O vacancy with added N near the interface of monoclinic HfO2(001) on amorphous SiO2, m-HfO2 side of interface 1, defect-interface separation 1.5 Å | HISS (remark: one site in one model; the defect moves or rebonds away from this site; includes a wider rearrangement of the stack; the same calculation in HSE06 missed its lab check) | transition level above valence band of monoclinic HfO2 (+5/+3) 0.90 eV | transition level above valence band of monoclinic HfO2 (+3/+2) 1.71 eV